Calculated properties

Compound	Case	Functional	Remark	Adsorption energy of the intact molecule, negative when bound [eV]
NH-functionalized TiN(111) with all sites of the next N plane taken by NH	tetrakis(ethylmethylamido)hafnium adsorbed, surface cell area 1.47 nm²	r2SCAN+rVV10	not checked against measurements	-1.02